Compound; Symmetry; Functional; Result; measured
Sc2O3; R-3c; DFT-PBE; "density 3.853 g/cm³; mean distance to the nearest neighbour 2.074 Å; lattice constant a 5.361 Å; lattice constant c 14.33 Å; mean distance from Sc to its 6 nearest neighbours 2.143 Å"; Sc2O3 (Ia-3): density = 3.864 g/cm³ (powder, given as specific gravity)
Mg2HfGeO6; Cm; DFT-PBEsol; "density 6.005 g/cm³; mean distance to the nearest neighbour 1.929 Å; lattice constant a 11.77 Å; lattice constant b 3.058 Å; lattice constant c 6.419 Å; β of the conventional cell 108.6 °"; -
Al4AsP3; P-43m; DFT (LDA); "density 2.774 g/cm³; mean distance to the nearest neighbour 2.369 Å; lattice constant a 5.485 Å; mean distance from P to its 4 nearest neighbours 2.362 Å; mean distance from As to its 4 nearest neighbours 2.415 Å"; -
Cd4H5F3; P-43m; DFT-r2SCAN; "density 5.955 g/cm³; mean distance to the nearest neighbour 2.232 Å; lattice constant a 5.226 Å; mean distance from F to its 4 nearest neighbours 2.297 Å; mean distance from H to its 4 nearest neighbours 2.245 Å"; -
ordered W0.25Mo0.75S2; Pm; PBE+D3(BJ); "density 5.741 g/cm³; mean distance to the nearest neighbour 2.406 Å; lattice constant a 5.685 Å; lattice constant b 3.176 Å; lattice constant c 11.73 Å; β of the conventional cell 95.99 °"; -
Zr3ScB2C4; Amm2; DFT-r2SCAN; "density 5.377 g/cm³; mean distance to the nearest neighbour 1.805 Å; lattice constant a 4.723 Å; lattice constant b 4.727 Å; lattice constant c 10.74 Å; mean distance from Sc to its 5 nearest neighbours 2.344 Å"; -
Sn2CdZnO6; R3; DFT-PBEsol; "density 7.018 g/cm³; mean distance to the nearest neighbour 2.061 Å; lattice constant a 5.399 Å; lattice constant c 14.37 Å; mean distance from Cd to its 6 nearest neighbours 2.324 Å; mean distance from Zn to its 6 nearest neighbours 2.168 Å"; -
SnRbCsCl6; F-43m; DFT-PBEsol; "density 3.416 g/cm³; mean distance to the nearest neighbour 2.708 Å; lattice constant a 10.22 Å; mean distance from Cs to its 12 nearest neighbours 3.617 Å; mean distance from Rb to its 12 nearest neighbours 3.617 Å"; -
ordered Ta0.75Nb0.25C; Pm-3m; DFT-PBE; "density 12.63 g/cm³; mean distance to the nearest neighbour 2.240 Å; lattice constant a 4.479 Å; mean distance from Ta to its 6 nearest neighbours 2.240 Å; mean distance from Nb to its 6 nearest neighbours 2.240 Å"; -
TiTa2NbO8; P-1; DFT-PBEsol; "density 7.652 g/cm³; mean distance to the nearest neighbour 2.005 Å; lattice constant a 4.826 Å; lattice constant b 5.648 Å; lattice constant c 5.651 Å; mean distance from Ti to its 6 nearest neighbours 2.011 Å"; -
NbTi2TaO8; Pmmm; DFT-r2SCAN; "density 6.138 g/cm³; mean distance to the nearest neighbour 1.997 Å; lattice constant a 3.019 Å; lattice constant b 6.614 Å; lattice constant c 6.740 Å; mean distance from Nb to its 6 nearest neighbours 2.033 Å"; -
V2LuYO8; I-4; DFT-PBE; "density 5.742 g/cm³; mean distance to the nearest neighbour 1.841 Å; lattice constant a 5.045 Å; lattice constant c 11.22 Å; mean distance from Y to its 8 nearest neighbours 2.377 Å; mean distance from Lu to its 8 nearest neighbours 2.356 Å"; -